Task: estimate the RPBE result for the (10-11) facet of hexagonal Rh6AgGe3Sb (space group P-6m2, no. 187).
Answer: RPBE-calculated nitrogen adsorption energy ΔE_N* -0.41 eV, RPBE-calculated oxygen adsorption energy ΔE_O* 0.49 eV and RPBE adsorption energy difference E_ads(N) − E_ads(O) -0.89 eV

Task: estimate the RPBE result for the (100) facet of orthorhombic MgIr3 (space group Imm2, no. 44).
Answer: RPBE-calculated nitrogen adsorption energy ΔE_N* -0.36 eV, RPBE-calculated oxygen adsorption energy ΔE_O* -0.11 eV and RPBE adsorption energy difference E_ads(N) − E_ads(O) -0.25 eV

Q: What does RPBE give for the (101) surface of CaFe2Si2 (space group I4/mmm)?
A: The RPBE-calculated nitrogen adsorption energy ΔE_N* is -0.08 eV.

Q: What does RPBE give for the (101) facet of orthorhombic NdNiAl (space group Pnma, no. 62)?
A: The RPBE-calculated nitrogen adsorption energy ΔE_N* is -1.05 eV.